DFT results

At the LDA+U level, CrAlF6 (space group P4/mmm) (P4/mmm order with 67% unlike pairs) (remark: doubtful: it includes the strain energy of another functional's geometry) shows a relative energy vs. Fm-3m ordering of 7.939 meV per atom. According to PBEsol+DMFT, Ti2N2S (space group Cmc21) has a highest long-lived on-site d-electron moment in the paramagnetic (PM) phase of 0.000 Bohr magnetons and a maximum instantaneous local moment of a d shell of 1.339 Bohr magnetons. At the r2SCAN+D3(BJ) level, C4H6Cl10Si4 (space group P-1) (at 2 GPa) shows a maximum first-shell H–neighbour separation r_max of 1.098 Å and a ΔV/V of -11.98 %. According to DFT (r2SCAN), CaLa3Pt2Si2 (space group Cm) has a near-Fermi-level density of states (DOS, window half-width ≈ 0.4 eV) of 0.698 states/eV per atom and a relative energy vs. Pm ordering of 4.753 meV per atom. According to r2SCAN+rVV10, Cu2PbSe2Te (space group Imm2) has a near-Fermi-level density of states (DOS, window half-width ≈ 0.2 eV) of 0.563 states/eV per atom. At the DFT (PBEsol) level, inverse Heusler Fe2CoSi (+3% equibiaxial strain in (001)) shows a near-Fermi-level density of states (DOS, window half-width ≈ 0.2 eV) of 0.416 states/eV per atom, an average electron speed at the Fermi level of 3.939 10⁵ m/s, a spin polarisation in the vicinity of the Fermi level of 22.54 %, a maximum local spin moment of 2.598 Bohr magnetons, an E_MAE (easy axis > 0) of -0.016 meV per atom and a K_MCA (> 0 for an easy axis) of -0.230 MJ/m³. At the optB88-vdW level, Ta6Sn2As (space group P-62m) (remark: doubtful: it includes the strain energy of another functional's geometry) shows a ΔH_f of 0.10 eV/atom. At the DFT (PBEsol) level, MgCdSc3Ag (space group I4/mmm) shows a near-Fermi-level density of states (DOS, window half-width ≈ 0.4 eV) of 1.022 states/eV per atom. At the DFT (r2SCAN) level, NiAs-type ScTe (space group P63/mmc) (+2.25% shear strain between [1-100] and [11-20]) shows a near-Fermi-level density of states (DOS, window half-width ≈ 0.2 eV) of 0.779 states/eV per atom, an E_strain of 1.299 meV per atom and a stress in shear of 0.699 GPa. At the HISS level, ScMn2 (space group Fd-3m) (remark: doubtful) shows an average volume per atom of 20.9 A^3/atom. According to DFT (PBEsol), SrCaCo4C4 (space group I422) has an average volume per atom of 14.8 A^3/atom. At the hybrid DFT (HSE06) level, BaIr (space group R-3m) (remark: doubtful: it includes the strain energy of another functional's geometry) shows a ΔH_f of -0.23 eV/atom.